* Ge3Pt2Si [P3m1]: r2SCAN lowest zone-center optical phonon frequency (negative if imaginary) 19.40 1/cm
* Cu3Ir4 [R3]: r2SCAN lowest zone-center optical phonon frequency (negative if imaginary) 99.90 1/cm
* CoMn2Zn [P4mm]: PBEsol (remark: doubtful: two programs disagree under PBEsol) lowest zone-center optical phonon frequency (negative if imaginary) 167.1 1/cm
* MgAl [P4/mmm]: MACE-MPA-0 (machine-learned potential) lowest zone-center optical phonon frequency (negative if imaginary) 182.7 1/cm